DFT results

| Formula | Symmetry | Case | Theory | Remark | Result |
|---|---|---|---|---|---|
| C54 TiGe₂ | - | ε_biax = +1% in the (001) plane, all other strains zero | PET-MAD-S 1.6 (machine-learned potential) | without LO-TO splitting | highest-frequency Γ mode without LO–TO splitting 304 1/cm |
| hexagonal Zr₂GaN | P6₃/mmc | - | PET-OMAD-S (machine-learned potential) | - | formation enthalpy -1.29 eV per atom |
| trigonal ZrSi₄C₅ | P3m1 | constrained to the TiSi₄C₅ lattice | HSE06 | - | theoretical bandgap 1.71 eV |
| SrOBr | C2/m | - | HSE06+D3 | - | theoretical bandgap 5.05 eV |